First-principles data

## (010) YF3 surface, ligand transfer F* + AlCl(CH3)2 → CH3* + AlFCl(CH3), which hands CH3 to a top Y atom (originally bonded to 8 F), 1.66 nm² surface cell
r2SCAN+rVV10 results
net Bader charge on the reacting Y atom at the saddle point: 2.34 e
net Bader charge on the reacting F atom at the saddle point: -0.87 e
net Bader charge on the reacting Al atom at the saddle point: 2.50 e
net Bader charge on the reacting C atom at the saddle point: -0.47 e